Simulation summary

With DFT (r2SCAN), we obtain for PbPuB$_{2}$O$_{6}$ (space group R-3) a Pu atomic magnetic moment μ(Pu) of 3.60 Bohr magnetons.
Calculations on GdBaNa$_{2}$F$_{8}$ (space group I-4m2) with DFT (r2SCAN) yield a Gd atomic magnetic moment μ(Gd) of 6.75 Bohr magnetons and a F atomic magnetic moment μ(F) of -0.11 Bohr magnetons.
Calculations on SrBa$_{2}$ (space group Immm) with DFT (r2SCAN) yield a Ba atomic magnetic moment μ(Ba) of 0.07 Bohr magnetons.
Calculations on MnBe$_{2}$BaF$_{8}$ (space group C2/m) with r2SCAN+U yield a Mn atomic magnetic moment μ(Mn) of 4.21 Bohr magnetons.
Calculations on quadruple perovskite Mn$_{4}$Cu$_{3}$LaO$_{12}$ with r2SCAN+U yield a Cu atomic magnetic moment μ(Cu) of -0.68 Bohr magnetons, a Mn atomic magnetic moment μ(Mn) of 2.90 Bohr magnetons and an O atomic magnetic moment μ(O) of -0.10 Bohr magnetons.
Calculations on AgEuFr$_{2}$Br$_{6}$ (space group Fm-3m) with r2SCAN+rVV10 yield an Ag atomic magnetic moment μ(Ag) of -0.12 Bohr magnetons, a Eu atomic magnetic moment μ(Eu) of 6.37 Bohr magnetons and a Br atomic magnetic moment μ(Br) of -0.05 Bohr magnetons.
With DFT (r2SCAN), we obtain for Ce$_{5}$LaN$_{6}$ (space group C2/m) a La atomic magnetic moment μ(La) of 0.03 Bohr magnetons.
Calculations on Rb$_{2}$PuP$_{2}$O$_{8}$ (space group P-3) with DFT (r2SCAN) yield a Pu atomic magnetic moment μ(Pu) of 3.59 Bohr magnetons.
With DFT (r2SCAN), we obtain for ZrTi2Fe3 (space group P4/mmm) a Zr atomic magnetic moment μ(Zr) of -0.54 Bohr magnetons and a Ti atomic magnetic moment μ(Ti) of -0.95 Bohr magnetons.
Calculations on AlAuTi$_{2}$ (space group P4/mmm) with DFT (r2SCAN) yield a Ti atomic magnetic moment μ(Ti) of 0.81 Bohr magnetons and an Au atomic magnetic moment μ(Au) of 0.05 Bohr magnetons.
With r2SCAN+U, we obtain for MnV$_{3}$P$_{6}$O$_{24}$ (space group P1) a Mn atomic magnetic moment μ(Mn) of 2.59 Bohr magnetons.
With r2SCAN+U, we obtain for PuMnAgO$_{6}$ (space group P-31c) an Ag atomic magnetic moment μ(Ag) of -0.10 Bohr magnetons, a Mn atomic magnetic moment μ(Mn) of 2.61 Bohr magnetons, a Pu atomic magnetic moment μ(Pu) of 1.55 Bohr magnetons and an O atomic magnetic moment μ(O) of -0.12 Bohr magnetons.
With DFT (r2SCAN), we obtain for CoMnSb (space group P4/nmm) a Mn atomic magnetic moment μ(Mn) of 3.81 Bohr magnetons, a Co atomic magnetic moment μ(Co) of 1.25 Bohr magnetons and a Sb atomic magnetic moment μ(Sb) of -0.04 Bohr magnetons.
With r2SCAN+rVV10, we obtain for Pa$_{2}$RbS$_{5}$ (space group Immm) a Pa atomic magnetic moment μ(Pa) of 0.45 Bohr magnetons.
With r2SCAN+U, we obtain for CeTl$_{2}$NaI$_{6}$ (space group R3) a Ce atomic magnetic moment μ(Ce) of 1.03 Bohr magnetons.
With DFT (r2SCAN), we obtain for hcp Sc a Sc atomic magnetic moment μ(Sc) of 0.45 Bohr magnetons.
Calculations on Cu2GaF6 (space group Pnnm) with DFT (r2SCAN) yield a Cu atomic magnetic moment μ(Cu) of 0.43 Bohr magnetons.
Calculations on RhPd2Pt2 (space group C2/m) with DFT (r2SCAN) yield a Rh atomic magnetic moment μ(Rh) of 1.15 Bohr magnetons, a Pd atomic magnetic moment μ(Pd) of 0.37 Bohr magnetons and a Pt atomic magnetic moment μ(Pt) of 0.44 Bohr magnetons.
Calculations on Ti$_{3}$CoS$_{6}$ (space group P6$_{3}$22) with DFT (r2SCAN) yield a Co atomic magnetic moment μ(Co) of 2.05 Bohr magnetons and a S atomic magnetic moment μ(S) of 0.05 Bohr magnetons.
Calculations on CuRe$_{2}$N$_{4}$H$_{12}$O$_{8}$ (space group P-1) with r2SCAN+U+rVV10 yield a Cu atomic magnetic moment μ(Cu) of 0.67 Bohr magnetons.
Calculations on Ga$_{2}$Co$_{3}$Fe (space group P4/mmm) with DFT (r2SCAN) yield a Fe atomic magnetic moment μ(Fe) of 3.07 Bohr magnetons.
Calculations on KMnIrP2 (space group I-4m2) with DFT (r2SCAN) yield a Mn atomic magnetic moment μ(Mn) of 2.59 Bohr magnetons, an Ir atomic magnetic moment μ(Ir) of -0.28 Bohr magnetons and a P atomic magnetic moment μ(P) of -0.13 Bohr magnetons.
Calculations on PtMnLi$_{3}$O$_{6}$ (space group C2) with DFT (r2SCAN) yield a Mn atomic magnetic moment μ(Mn) of 2.48 Bohr magnetons and a Pt atomic magnetic moment μ(Pt) of -0.27 Bohr magnetons.
With r2SCAN+U, we obtain for CrRuO4 (space group Cmmm) a Cr atomic magnetic moment μ(Cr) of 2.11 Bohr magnetons and a Ru atomic magnetic moment μ(Ru) of -1.24 Bohr magnetons.
With r2SCAN+rVV10, we obtain for BiAg$_{6}$Cl$_{12}$ (space group R-3) an Ag atomic magnetic moment μ(Ag) of 0.06 Bohr magnetons.
With DFT (r2SCAN), we obtain for CeCuOTe (space group P21/m) a Ce atomic magnetic moment μ(Ce) of 0.93 Bohr magnetons.
Calculations on ZnNi$_{6}$Ti (space group P4/mmm) with DFT (r2SCAN) yield a Ti atomic magnetic moment μ(Ti) of -0.17 Bohr magnetons.
Calculations on La3ScMg (space group C2/m) with DFT (r2SCAN) yield a Sc atomic magnetic moment μ(Sc) of 0.25 Bohr magnetons.
Calculations on Zn$_{2}$Rb$_{3}$F$_{8}$ (space group R-3m) with DFT (r2SCAN) yield a Zn atomic magnetic moment μ(Zn) of 0.12 Bohr magnetons.
Calculations on MoLi$_{2}$RbBr$_{8}$ (space group P-1) with r2SCAN+U+rVV10 yield a Mo atomic magnetic moment μ(Mo) of 1.51 Bohr magnetons.
Calculations on AgCu2NiCl6 (space group P-1) with r2SCAN+U yield an Ag atomic magnetic moment μ(Ag) of -0.07 Bohr magnetons, a Cu atomic magnetic moment μ(Cu) of -0.26 Bohr magnetons and a Ni atomic magnetic moment μ(Ni) of 1.66 Bohr magnetons.
With DFT (r2SCAN), we obtain for Au$_{6}$Pd$_{2}$Mn$_{3}$ (space group C2/m) a Pd atomic magnetic moment μ(Pd) of 0.04 Bohr magnetons.